compound  symmetry  case  functional  remark  top optical phonon [cm-1]
Sc2RbBr7  Cmmm, orthorhombic  -  DFT-PBEsol  without LO-TO splitting  215
YHg  Pm-3m, cubic  -  PET-OMAD-S (machine-learned potential)  without LO-TO splitting  100
Ba4As2ClBr  P2/m, monoclinic  on the lattice of Sr4As2ClBr  DFT-r2SCAN  without LO-TO splitting  176
CoYLa  Immm, orthorhombic  -  HSE12  without LO-TO splitting  183
CuPt4Ta3  Pmmm, orthorhombic  -  HISS  without LO-TO splitting  197
Pb3SrS4  R-3m, rhombohedral  +1% uniaxial strain along [1-100]  DFT-PBEsol  without LO-TO splitting  243
PtZrHfS6  P3m1, trigonal  +2.25% biaxial strain in the (0001) plane, other dimensions held  r2SCAN+D3(BJ)  without LO-TO splitting  342
MnB4  Pnnm, orthorhombic  -  DFT-HSE06  without LO-TO splitting  994